{"formula": "Fe5Ge", "sg": "C2/m", "xc": "r2SCAN", "remark": "doubtful", "V/N [Å3/atom]": 12.0}
{"formula": "Pb2Na2S3", "sg": "C2/m", "case": "[001] axis strained uniaxially by +0.75%", "xc": "r2SCAN", "strain energy per atom [meV atom⁻¹]": 0.146, "stress along the uniaxial loading direction (positive for tension) [GPa]": 0.220}
{"formula": "Y2SrF8", "sg": "C2/m", "xc": "GLLB-SC", "electron effective mass [m_e]": 0.70}
{"formula": "V5Pd", "sg": "Cmmm", "xc": "PBEsol", "calculated band gap [eV]": 0.00}
{"formula": "SnSi2Ge3", "sg": "P3m1", "xc": "MS0", "heat of formation [eV atom⁻¹]": 0.10}
{"formula": "HgCa4O5", "sg": "I4/m", "xc": "PBEsol", "remark": "without LO-TO splitting", "ω_max(Γ) [cm^-1]": 392}
{"formula": "MoAs (molybdenum monoarsenide)", "sg": "P-6m2", "xc": "HSE06", "density of states N(E) averaged over approximately E_F ± 0.4 eV [states/eV per atom]": 0.346}
{"formula": "CrHfAs2", "sg": "P-3m1", "xc": "LDA", "V/N [Å3/atom]": 17.1}